Calculated properties

Formula; Case; Method; Remark; qB(reacting Ru, TS) from Bader charge analysis [e]; qB(reacting N, TS) from Bader charge analysis [e]; qB(reacting Hf, TS) from Bader charge analysis [e]; qB(reacting Cl, TS) from Bader charge analysis [e]
bare Ru(0001); "reaction [C5H14NSi]* + HfCp2Cl2 → Cl* + [C5H14NSi]Hf(C5H5)2Cl* (HfCp2Cl2 = dichlorobis(cyclopentadienyl)hafnium) at a full inhibitor layer of (dimethylamino)trimethylsilane (bound by SiMe3(NMe2) → SiC5H14N* + ½ H2; 1.9 per nm²), 1.57 nm² cell"; r²SCAN+rVV10; an unconfirmed saddle; -0.06; -1.44; 2.24; -0.69